1. orthorhombic La2InGa2 (Cmmm): r2SCAN meta-GGA E_f -0.73 eV per atom
2. (0 1 1)-oriented orthorhombic ScTcGa surface (Imma): r2SCAN meta-GGA vacuum work function 3.56 eV
3. AgMg2GaSe4 (I-42m): r2SCAN+rVV10 E_f -0.98 eV per atom
4. MgCr2B2 (I4/mmm), no spin: r2SCAN meta-GGA K0 203 GPa